According to the Bethe-Salpeter equation (on r2SCAN's bands), rhombohedral RhNa9Si6O18 (R3, rhombohedral) has a binding energy of the lowest singlet exciton by the Bethe-Salpeter equation of 2.150 eV, a height of the lowest singlet exciton above the lowest triplet of 494.0 meV and a separation of the lowest singlet from the first that isn't dark of 728 meV.
According to AMSET without the carriers' screening of phonons (r2SCAN's bands fitted to HSE06's, with spin-orbit coupling), orthorhombic Ni2Tl2O7 (Imma, orthorhombic) has a share of polar phonons in the pure crystal's scattering of electrons at 900 K of 94 %, a ratio of the best axis's peak power factor with electrons at 900 K by AMSET to the worst axis's at that doping of 1.1, a peak power factor with electrons at 900 K by AMSET along the best axis of 4.6 μW/(cm K²), a conductivity with 10¹⁹ electrons per cm³ at 900 K by AMSET of 1 S/cm and a mobility with 10¹⁹ electrons per cm³ at 900 K by AMSET of 0.0 cm²/(V s).